First-principles data

RPA@r²SCAN run on cubic PbNiO₃ (lead nickelate) (space group Pm-3m, No. 221) finished: formation energy = -0.79 eV/atom
PET-OMat-S (machine-learned potential) run on tetragonal SnFe₅ (space group P4/mmm, No. 123) finished: formation energy = 0.12 eV/atom
RPA@r²SCAN run on VRuNiSi3 (space group R3m) finished: formation energy = -0.26 eV/atom
DFT-HSE06 run on orthorhombic Al₆CuNi₂ (space group Immm, No. 71) finished: formation energy = -0.39 eV/atom
mBEEF run on orthorhombic MgSn₂PbTe₄ (space group Pmm2, No. 25) (remark: doubtful: it includes the strain energy of another functional's geometry) finished: formation energy = -0.41 eV/atom
DFT (LDA) run on trigonal SnPtZrSe₆ (space group P3m1, No. 156) (remark: doubtful: it includes the strain energy of another functional's geometry) finished: formation energy = -0.68 eV/atom
DFT-PBEsol run on tetragonal Ni₃Ru₂CoGeSi₅ (space group P4mm, No. 99) finished: formation energy = -0.46 eV/atom
DFT-PBEsol run on rhombohedral W₂V₆Ti₃Ta (space group R-3m, No. 166), R-3m order with 38% unlike pairs finished: formation energy = -0.01 eV/atom
DFT-PBEsol run on monoclinic AlYN₂ (space group C2/m, No. 12) finished: formation energy = -1.39 eV/atom
PET-OMAD-S (machine-learned potential) run on rhombohedral In₃Pd₄ (space group R-3, No. 148) finished: formation energy = -0.52 eV/atom
DFT-HSE06 run on Co2NiIr2Al5 (space group P-1), P-1 order (remark: doubtful: it includes the strain energy of another functional's geometry) finished: formation energy = -0.77 eV/atom
DFT (LDA) run on tetragonal Ir₂Ru₄Zr₃Hf₃ (space group P4/mmm, No. 123) (remark: doubtful: it includes the strain energy of another functional's geometry) finished: formation energy = -0.76 eV/atom
DFT-PBEsol run on tetragonal AlCrLa₂O₆ (space group P4/mmm, No. 123) (remark: not the ground state) finished: formation energy = -3.09 eV/atom
DFT-PBEsol run on cubic RuScBa₂O₆ (space group Fm-3m, No. 225) (remark: not the ground state) finished: formation energy = -2.58 eV/atom
SCAN run on cubic Pd₂HfMg (space group Fm-3m, No. 225) finished: formation energy = -0.81 eV/atom
DFT-PBEsol run on monoclinic In₃B₂As₂Sb₃ (space group Cm, No. 8) finished: formation energy = 0.23 eV/atom
r²SCAN+rVV10 run on Ge2SeTe (space group Pmn21) finished: formation energy = -0.10 eV/atom
DFT (LDA) run on Na2GeMoN4 (space group I-4) (remark: doubtful: it includes the strain energy of another functional's geometry) finished: formation energy = -0.56 eV/atom
DFT (LDA) run on tetragonal CoMoTiHf (space group P4mm, No. 99) (remark: doubtful: it includes the strain energy of another functional's geometry) finished: formation energy = -0.25 eV/atom
r²SCAN+rVV10 run on orthorhombic CoRu₃ (space group Imm2, No. 44) finished: formation energy = 0.14 eV/atom
TM run on cubic IrSb (space group F-43m, No. 216) finished: formation energy = 0.41 eV/atom
PET-MAD-S 1.6+D3(BJ) (machine-learned potential) run on triclinic ZrICl (space group P-1, No. 2) finished: formation energy = -1.62 eV/atom
RPA@r²SCAN run on BaSiP2O8 (space group C2/m) finished: formation energy = -2.83 eV/atom
DFT (LDA) run on trigonal IrZnF₆ (space group P-31c, No. 163) (remark: doubtful: it includes the strain energy of another functional's geometry) finished: formation energy = -2.03 eV/atom